First-principles data

crystal & method & remark & result \\
\hline
cubic RhSi(100)/hexagonal CdSe(112̄0) & r2SCAN+rVV10 & - & d_min (film–substrate) 2.33 Å; interfacial dipole -0.39 eV \\
β-Ga1.5In0.5O3/β-AlGa0.5In0.5O3 heterojunction on β-Ga1.5In0.5O3(001) & a dielectric-dependent hybrid + spin-orbit coupling & - & electron barrier from β-Ga1.5In0.5O3 into β-AlGa0.5In0.5O3 0.373 eV; theoretical energy gap of β-Ga1.5In0.5O3 4.404 eV; theoretical energy gap of β-AlGa0.5In0.5O3 4.989 eV \\
rhombohedral LaCuO₃(011̄2)/trigonal CaMg₂Sb₂(0001) Schottky contact & r2SCAN+rVV10 with HSE06 band edges & this method failed a lab check: a barrier's change between two metals on one substrate & n-type SBH 0.48 eV; p-type SBH 0.70 eV \\
I41/amd HfSiO4(101) on Fm-3m Rh(100) & r2SCAN+rVV10 & an idealized interface; this method failed its lab check & relaxed-ion inverse interface capacitance 0.5 m²/F; ΔEOT in the static (relaxed-ion) limit 0.2 Å \\
trigonal La₂O₃(0001)/cubic Ir(110) & r2SCAN+rVV10 & this method missed its lab check & out-of-plane electronic dielectric constant of the film 4.42 \\
Tl₃Nb in contact with amorphous ZrO₂ & r2SCAN meta-GGA & a learned potential made the glass; this method failed a lab check: effective work function on HfO₂ & effective work function 3.967 eV \\
Fm-3m Co2FeAl(110) on I-42d ZnSnP2(110) & r2SCAN+rVV10 & - & d_min (film–substrate) 2.15 Å; interfacial dipole 0.42 eV \\
TaMoN on 3C-SiC(110) & r2SCAN meta-GGA & - & interface energy 0.70 J m-2 \\
tetragonal TaP(101)/cubic Y₃Al₅O₁₂(110) & r2SCAN+rVV10 & - & d_min (film–substrate) 1.68 Å; interfacial dipole 1.36 eV \\
Pd2As on 6H-SiC(000-1) & r2SCAN meta-GGA & - & interface energy 0.95 J m-2 \\
cubic ZnSe₂(110)/orthorhombic LaYO₃(001) & r2SCAN+rVV10 & - & work of separation per unit area 1.34 J m-2; d_min (film–substrate) 1.92 Å \\
P63/mcm Sc5Si3(10-10) on Fd-3m YNi2(110) & r2SCAN+rVV10 & - & work of separation per unit area 3.27 J m-2; d_min (film–substrate) 2.19 Å; Φ(Sc₅Si₃) − Φ(YNi₂) 0.54 eV \\
crystalline PtW in contact with amorphous HfO₂, interfacial oxygen 7 nm⁻² & r2SCAN meta-GGA & a learned potential made the glass & work function Φ of the detached electrode 5.985 eV; unrelaxed W_sep 2.585 J m-2 \\
amorphous In₀.₆Ga₀.₄O₁.₅/GaN insulator-semiconductor interface & r2SCAN meta-GGA & a learned potential made the glass & gate insulator density ρ_ins 6.088 g cm⁻³; high-frequency dielectric constant of the insulator 4.070 \\
I-42d AgGaSe2(110) on I-42d AgInS2(110), fit 2 & r2SCAN+rVV10 with HSE06 band edges & not checked against measurements & hole barrier from AgGaSe₂ into AgInS₂ 0.35 eV; electron barrier from AgInS₂ into AgGaSe₂ 0.28 eV \\
Ti/BP(110) metal-semiconductor junction & r2SCAN meta-GGA & - & interface energy -0.20 J m-2 \\